{"compound": "Bi2Sc3Se", "space_group": "Fddd", "method": "r2SCAN", "G [GPa]": 41, "Young's modulus [GPa]": 103}
{"compound": "TiMnPb2O6", "space_group": "I4mm", "method": "r²SCAN+U", "G [GPa]": 52, "Young's modulus [GPa]": 133}
{"compound": "Na3Se4", "space_group": "Pm", "method": "r²SCAN+rVV10", "G [GPa]": 10, "Young's modulus [GPa]": 27}
{"compound": "TaCaN2", "space_group": "R-3m", "method": "r2SCAN", "G [GPa]": 158, "Young's modulus [GPa]": 381}
{"compound": "FeMn3Si4", "space_group": "R3", "method": "r2SCAN", "G [GPa]": 113, "Young's modulus [GPa]": 282}
{"compound": "ordered K0.5Na0.5SbO3", "space_group": "R-3", "method": "r2SCAN", "G [GPa]": 45, "Young's modulus [GPa]": 116}
{"compound": "V2MgN3", "space_group": "P6_3/mcm", "method": "r2SCAN", "G [GPa]": 199, "Young's modulus [GPa]": 478}
{"compound": "LiCo3Ni4Si14", "space_group": "R3", "method": "r2SCAN", "G [GPa]": 90, "Young's modulus [GPa]": 230}
{"compound": "InRe5Y3", "space_group": "P6_3/mmc", "method": "r2SCAN", "G [GPa]": 65, "Young's modulus [GPa]": 173}
{"compound": "Al2AgLiTe4", "space_group": "Pc", "method": "r2SCAN", "G [GPa]": 16, "Young's modulus [GPa]": 41}
{"compound": "Al3CuPd", "space_group": "Cmcm", "method": "r2SCAN", "G [GPa]": 68, "Young's modulus [GPa]": 173}
{"compound": "CsPaO3", "space_group": "Pm-3m", "method": "r2SCAN", "G [GPa]": 73, "Young's modulus [GPa]": 187}